1. rhombohedral Ba4MgTe5 (#166): r²SCAN+D3(BJ) average ε∞ 5.834, n_avg (long-wavelength limit, mean over directions) 2.415, extraordinary minus ordinary refractive index 0.003
2. cubic Ac4Se3SCl4 (#215): PBEsol average ε∞ 5.092, n_avg (long-wavelength limit, mean over directions) 2.256, extraordinary minus ordinary refractive index 0.000
3. orthorhombic LaNbO4 (#36): r²SCAN+D3(BJ) average ε∞ 5.006, n_avg (long-wavelength limit, mean over directions) 2.237; vs measured: LaNbO4 (fergusonite, C2/c): refractive index = 2.187 (single crystal, greatest principal value)
4. tetragonal GaAl3P2Sb2 (#115), +1% [001] uniaxial strain: r²SCAN (remark: doubtful) average ε∞ 9.717, n_avg (long-wavelength limit, mean over directions) 3.117
5. BaPo (Fm-3m): PBEsol (remark: doubtful) average ε∞ 7.149, n_avg (long-wavelength limit, mean over directions) 2.674
6. orthorhombic BaTiF6 (#67): PBEsol average ε∞ 2.957, n_avg (long-wavelength limit, mean over directions) 1.720
7. tetragonal Cs5CuO2Te (#123), at a pressure of 1 GPa: r²SCAN+D3(BJ)-ATM (remark: doubtful) average ε∞ 3.604, n_avg (long-wavelength limit, mean over directions) 1.899
8. GaAl2BAs4 (Amm2): AK13 (remark: doubtful) average ε∞ 9.172, n_avg (long-wavelength limit, mean over directions) 3.029
9. orthorhombic Na6TePo2 (#71): r²SCAN average ε∞ 4.313, n_avg (long-wavelength limit, mean over directions) 2.077
10. tetragonal Rb2AsI5 (#107): r²SCAN average ε∞ 3.976, n_avg (long-wavelength limit, mean over directions) 1.994, extraordinary minus ordinary refractive index -0.264
11. rhombohedral Sr3As2O8 (#166): r²SCAN+D3(BJ)-ATM average ε∞ 3.167, n_avg (long-wavelength limit, mean over directions) 1.780, extraordinary minus ordinary refractive index 0.018
12. monoclinic Rb4Pd2SeS3 (#8): r²SCAN+D3(BJ) average ε∞ 5.238, n_avg (long-wavelength limit, mean over directions) 2.289
13. orthorhombic KRb3Br2Cl2F4 (#38): r²SCAN+D3(BJ)-ATM average ε∞ 2.574, n_avg (long-wavelength limit, mean over directions) 1.604
14. BeCd2ZnTe4 (R3m): r²SCAN+D4 average ε∞ 7.468, n_avg (long-wavelength limit, mean over directions) 2.733
15. orthorhombic AlVO4 (#63): r²SCAN+D3(BJ)-ATM average ε∞ 3.864, n_avg (long-wavelength limit, mean over directions) 1.966
16. rhombohedral ZnHfO3 (#161): r²SCAN average ε∞ 4.383, n_avg (long-wavelength limit, mean over directions) 2.094, extraordinary minus ordinary refractive index -0.031